Formula	Symmetry	Case	Theory	Remark	Result
Pt3TeSSe4	P3m1, trigonal	-	rVV10	-	atomic volume 22.1 Å³/atom
Al2CuTi3	P2/m, monoclinic	-	EAM (force field)	-	polycrystalline shear modulus in the Voigt-Reuss-Hill approximation 32.32 GPa; Hill-averaged Young's modulus 87.50 GPa; Poisson's ratio (Voigt–Reuss–Hill average) 0.354; polycrystalline longitudinal sound velocity 5.699 km/s; vt (polycrystal) 2.712 km/s; θD from elastic constants 357.1 K
PdLu	Cmcm, orthorhombic	fixed YPd cell	HSE06	-	DOS within ~0.2 eV of EF 0.521 states/eV per atom; average Fermi velocity 6.164 10⁵ m/s
SnPt2Ca2	Immm, orthorhombic	-	WC	doubtful: it includes the strain energy of another functional's geometry	E_form -0.94 eV per atom
InAlGa4N2As4	P1, triclinic	-	SOGGA11	-	DOS within ~0.4 eV of EF 0.077 states/eV per atom; enthalpy of mixing ΔH_mix from the Cm end members Ga2AlNAs2 and Ga2InNAs2 8.002 meV/atom
AgLa5	P4/mmm, tetragonal	biaxial ε∥ = +1%, (110) plane	r2SCAN	-	lowest Γ-point phonon frequency excluding acoustic modes (imaginary reported as negative) 36.92 cm^-1
Pd3AuW2	Pmm2, orthorhombic	ε_[001] = +2.4%, uniaxial	HSE03	without LO-TO splitting	highest optical phonon frequency at Γ 212 cm^-1
InRb2CsBr4	P2/m, monoclinic	-	PET-MAD-S 1.6 (machine-learned potential)	-	bulk elastic modulus 14 GPa